When OH adsorbate on F-modified α-cristobalite SiO2(101) (F: 4.9 nm⁻²) (not dissociated, surface concentration 0.61E14 cm-2) is calculated with RPBE-D3//r2SCAN+rVV10 (remark: not checked against measurements), the adsorption energy, negative when adsorption is favourable is -0.18 eV.
When HNMe2 adsorbed on Si(100)-(2×1), with one H on each dimer atom (not dissociated, surface concentration 0.85E14 cm-2) is calculated with RPA@PBEsol//r2SCAN+rVV10 (remark: not checked against measurements), the adsorption energy, negative when adsorption is favourable is -0.22 eV.
When MoO2(acac)2 adsorbed on Mo(110) precovered with 9.1 H per nm² (1.75 nm² cell, acac: acetylacetonate) is calculated with optB88-vdW//rev-vdW-DF2 (remark: the same calculation in rev-vdW-DF2 missed its lab check on clean surfaces), the surface binding energy of the adsorbate, Eb (negative if bound) is -5.59 eV.
We ran rev-vdW-DF2//r2SCAN+rVV10 on acetylacetone (enol) adsorbed on aminated monoclinic HfO2(001), with 3.8 bridging NH2 and 3.8 bridging OH per nm² (not dissociated, surface concentration 0.95E14 cm-2) (remark: not checked against measurements; the surface is metastable, as it has a lower form; at best metastable, as a reacted form is lower in r2SCAN+rVV10) and found that its adsorption energy, negative when adsorption is favourable is -0.57 eV.
When pyrrole adsorbed on amorphous Si2N2O with 1.7 NH2, 3.4 OH and 3.4 NH per nm² (not dissociated, surface concentration 0.85E14 cm-2) is calculated with r2SCAN+rVV10 (remark: not checked against measurements; one small patch, and a learned potential made the glass; the surface is metastable, as it has a lower form), the adsorption energy, negative when adsorption is favourable is -0.69 eV.
When CH3CH2CH3 on Ru(0001) is calculated with r2SCAN+rVV10//rev-vdW-DF2 (remark: the same calculation in rev-vdW-DF2 missed its lab check), the surface binding energy of the adsorbate, Eb (negative if bound) is -0.53 eV and the formation energy ΔEf with respect to gaseous CH4 and H2 is 0.98 eV.
When Zn(iPr-amd)(C2H5) adsorbed on Co(0001) (iPr-amd: N,N'-diisopropylacetamidinate) is calculated with RPBE//rev-vdW-DF2 (remark: the same calculation in rev-vdW-DF2 missed its lab check), the surface binding energy of the adsorbate, Eb (negative if bound) is 0.42 eV and the formation energy relative to Zn(s), CH4(g), NH3(g) and H2(g) is 10.81 eV.
We ran optB88-vdW//rev-vdW-DF2 on H2 adsorbed on the Rh(111) surface with 1.3 preadsorbed Cp ligands per nm² (1.57 nm² of surface per periodic cell) (remark: the same calculation in rev-vdW-DF2 missed its lab check on clean surfaces; it may split as it lands) and found that its surface binding energy of the adsorbate, Eb (negative if bound) is -0.33 eV.
When HfCl4 on β-Si3N4(0001) with surface coverages of 6.0 NH2/nm² and 6.0 NH/nm² (not dissociated, surface concentration 0.67E14 cm-2) is calculated with RPBE-D3//r2SCAN+rVV10 (remark: not checked against measurements), the adsorption energy, negative when adsorption is favourable is -1.24 eV.
When adsorbed CO on a bare α-Al2O3 (0001) surface (not dissociated, surface concentration 0.73E14 cm-2) is calculated with RPA@PBEsol//r2SCAN+rVV10, the adsorption energy, negative when adsorption is favourable is -0.50 eV.
We ran rev-vdW-DF2 on Cu(111) with adsorbed PF5 and no other surface species or termination layer (not dissociated, surface concentration 1.14E14 cm-2) (remark: the same calculation in r2SCAN+rVV10 missed its lab check) and found that its adsorption energy, negative when adsorption is favourable is -0.18 eV.
When MgCp2 adsorbed on TiN(111), with a full layer of O in the places of the next N, and H on one O in three (not dissociated, surface concentration 1.08E14 cm-2) is calculated with vdW-DF2 (remark: not checked against measurements; an idealized termination), the adsorption energy, negative when adsorption is favourable is -0.64 eV.
When Ni/Si-terminated NiSi(111) with adsorbed C2H2 is calculated with RPBE//rev-vdW-DF2 (remark: the same calculation in rev-vdW-DF2 missed its lab check), the surface binding energy of the adsorbate, Eb (negative if bound) is -2.24 eV and the formation energy ΔEf with respect to gaseous CH4 and H2 is 2.30 eV.